* beryllium thallium chloride (BeTlCl3) [No. 12], (001) slab, 10.5 Å film: DFT-HSE06 calculated energy band gap 5.3 eV
* NaTlO2 [I41/amd], (101) surface, 12.8 Å film: DFT-HSE06 calculated energy band gap 2.1 eV
* Au5Zn4Al [P4/mmm], (110) surface, 4.5 Å film: HISS calculated energy band gap 0.0 eV
* chromium titanium hafnium nitride (CrTiHfN3) [No. 156], (11-20) slab, 6.1 Å film: HSE03 (remark: not the ground state) calculated energy band gap 0.0 eV
* cobalt germanide (Co2Ge), film with its surfaces parallel to the (100) planes, about 7 Å thick, with Ir for the outermost Co: DFT-PBEsol calculated energy band gap 0.0 eV
* scandium zirconium titanium phosphide (ScZrTi2P2) [No. 107]: DFT (LDA) calculated energy band gap 0.0 eV
* CdGaSbTe [No. 160]: HSE12s calculated energy band gap 0.7 eV
* InAlSe2 [Pmn21]: HSE03 calculated energy band gap 1.5 eV
* strontium gold tin sulfide (SrAu2SnS4) [No. 23], (100) slab, 9.7 Å film: PBEsol+D3(BJ) calculated energy band gap 1.6 eV
* intermetallic NbV2 [No. 194]: DFT-PBEsol calculated energy band gap 0.0 eV
* Sc6Zr2Ag, (10-10) film, about 15 Å thick (on the ordered crystal's own axes), with Lu for the outermost Sc: HSEsol calculated energy band gap 0.0 eV
* (100) intermetallic Ti2TaAl9 surface [No. 12], 6.8 Å film: DFT-r2SCAN calculated energy band gap 0.0 eV